DFT results

monoclinic Au2SnWO6 [C2] was studied in r2SCAN meta-GGA, where its total magnetic moment per atom equals 0.00 μB per atom.
tetragonal CaOs2Si2 [I4/mmm] was studied in r2SCAN meta-GGA, where its ρ equals 9.33 g/cm3, its formation energy with respect to competing phases equals -56 meV atom⁻¹, its cohesive energy equals 6.12 eV per atom and its density of states at the Fermi level equals 0.43 per eV per atom.
tetragonal Ag2CdSnS4 [I-4] was studied in evGW0 from r2SCAN, where its minimum direct band gap (evGW0) equals 1.64 eV.
trigonal CsTi12Mo6N21 [P-31m] was studied in r2SCAN meta-GGA, where its modulus of rigidity (G) equals 67 GPa and its modulus of elasticity equals 174 GPa.
Within r2SCAN+rVV10, triclinic Pt7AuSb16 [P-1] is found to have a mean E_vac for a set of vacancies of 1.95 eV.
K2HgSnS4 [I-42m] (compare: mixture) was studied in PBEsol against the same mixture relaxed again, where its E(compound) − E(competing-phase mixture) in PBEsol equals -3 meV atom⁻¹.
Within r2SCAN+rVV10, orthorhombic Ba2LuInTe5 [Cmc21] is found to have a ρ of 6.17 g/cm3, a formation energy with respect to competing phases of -4 meV atom⁻¹ and a cohesive energy of 4.20 eV per atom.
Within HSE06 hybrid DFT, monoclinic Zn2As2O7 [P21/c] is found to have a theoretical band gap of 4.22 eV.